First-principles data

rVV10 gives ordered AuGaSe1.5S0.5 in #6 an enthalpy of formation of -0.40 eV per atom.
BEEF-vdW predicts that BaSn2O3 in C2/c has an enthalpy of formation of -1.92 eV per atom.